Computed values

We ran r2SCAN on a-HfO2 covered by crystalline Zr3TaC4 (remark: a learned potential made the glass) and found that its work function of the parted electrode is 3.315 eV and its unrelaxed work of separation is 1.778 J/m².
When a-HfSiO4 covered by Co3Ni is calculated with r2SCAN (remark: a learned potential made the glass), the work function of the parted electrode is 4.364 eV and the unrelaxed work of separation is 1.234 J/m².
We ran r2SCAN on a-Al2O3 covered by crystalline Ta3YN4 (remark: a learned potential made the glass) and found that its work function of the parted electrode is 3.035 eV and its unrelaxed work of separation is 1.208 J/m².
When crystalline Nb on amorphous Al2O3 with 7 O/nm² between them is calculated with r2SCAN (remark: a learned potential made the glass), the work function of the parted electrode is 4.690 eV and the unrelaxed work of separation is 1.602 J/m².
When NiOs on amorphous HfO2 is calculated with r2SCAN (remark: a learned potential made the glass), the work function of the parted electrode is 4.479 eV and the unrelaxed work of separation is 2.087 J/m².
When a-ZrO2 covered by crystalline W3MoC4 is calculated with r2SCAN (remark: a learned potential made the glass), the work function of the parted electrode is 4.111 eV and the unrelaxed work of separation is 1.790 J/m².
When a-HfSiO4 covered by crystalline MoVN2 is calculated with r2SCAN (remark: a learned potential made the glass), the work function of the parted electrode is 3.431 eV and the unrelaxed work of separation is 1.130 J/m².
When a-ZrO2 covered by crystalline HfV, with 4.5 interfacial O atoms per nm² is calculated with r2SCAN (remark: a learned potential made the glass), the work function of the parted electrode is 3.728 eV and the unrelaxed work of separation is 3.820 J/m².
We ran r2SCAN on LuTi on amorphous HfO2 (remark: a learned potential made the glass) and found that its work function of the parted electrode is 3.117 eV and its unrelaxed work of separation is 4.276 J/m².
We ran r2SCAN on crystalline TaTi on amorphous Al2O3 with 4.5 O/nm² between them (remark: a learned potential made the glass) and found that its work function of the parted electrode is 4.301 eV and its unrelaxed work of separation is 2.590 J/m².
We ran r2SCAN on a-ZrO2 covered by crystalline MoTaC2, with 2 interfacial O atoms per nm² (remark: a learned potential made the glass) and found that its work function of the parted electrode is 5.634 eV and its unrelaxed work of separation is 3.648 J/m².
We ran r2SCAN on a-HfO2 covered by crystalline VZrN2, with 2 interfacial O atoms per nm² (remark: a learned potential made the glass) and found that its work function of the parted electrode is 4.746 eV and its unrelaxed work of separation is 3.946 J/m².
When a-Al2O3 covered by Hf3Mg is calculated with r2SCAN (remark: a learned potential made the glass), the work function of the parted electrode is 3.493 eV and the unrelaxed work of separation is 3.000 J/m².
We ran r2SCAN on a-HfSiO4 covered by crystalline Mo3TaN4, with 4.5 interfacial O atoms per nm² (remark: a learned potential made the glass) and found that its work function of the parted electrode is 5.429 eV.
We ran r2SCAN on a-HfO2 covered by Ni3Cd (remark: a learned potential made the glass) and found that its work function of the parted electrode is 3.977 eV and its unrelaxed work of separation is 1.022 J/m².
When a-ZrO2 covered by crystalline Pt, with 7 interfacial O atoms per nm² is calculated with r2SCAN (remark: a learned potential made the glass), the work function of the parted electrode is 6.870 eV and the unrelaxed work of separation is 1.498 J/m².
We ran r2SCAN on a-HfO2 covered by crystalline TaZn, with 7 interfacial O atoms per nm² (remark: a learned potential made the glass) and found that its work function of the parted electrode is 5.014 eV and its unrelaxed work of separation is 3.098 J/m².
When a-HfO2 covered by YSi3 is calculated with r2SCAN (remark: a learned potential made the glass), the work function of the parted electrode is 3.215 eV and the unrelaxed work of separation is 2.071 J/m².
We ran r2SCAN on a-ZrO2 covered by Sr3Ru (remark: a learned potential made the glass) and found that its work function of the parted electrode is 2.611 eV.
We ran r2SCAN on a-HfO2 covered by largely disordered Hf3Ru, with 4.5 interfacial O atoms per nm² (remark: a learned potential made the glass) and found that its work function of the parted electrode is 3.813 eV.
We ran r2SCAN on a-ZrO2 covered by CaIr (remark: a learned potential made the glass) and found that its work function of the parted electrode is 2.758 eV and its unrelaxed work of separation is 3.014 J/m².
We ran r2SCAN on a-HfO2 covered by crystalline Pd, with 7 interfacial O atoms per nm² (remark: a learned potential made the glass) and found that its work function of the parted electrode is 6.337 eV and its unrelaxed work of separation is 1.551 J/m².
We ran r2SCAN on largely disordered LuTa on amorphous HfO2 with 2 O/nm² between them (remark: a learned potential made the glass) and found that its work function of the parted electrode is 3.528 eV and its unrelaxed work of separation is 4.699 J/m².
When a-HfO2 covered by crystalline TaW, with 7 interfacial O atoms per nm² is calculated with r2SCAN (remark: a learned potential made the glass), the work function of the parted electrode is 5.338 eV and the unrelaxed work of separation is 2.383 J/m².